SnGeSSe, ultrathin sheet, biaxial strain ε∥ = +1%
functional: HSEsol
remark: doubtful
electron affinity χ: 3.7 eV